B2Te3 (space group R-3c) | r²SCAN+rVV10 | calculated VBM–CBM gap 0.54 eV
ScInN2 (space group P3m1) | PBEsol | cell volume per atom 14.8 Å³/atom
HfSi2C2Sn (space group P3m1) | PBEsol | density of electronic states g(E) within roughly 0.2 eV on either side of the Fermi level 0.402 states/eV per atom
AlN, freestanding sheet | HSE06@PBE | calculated min. direct gap 4.875 eV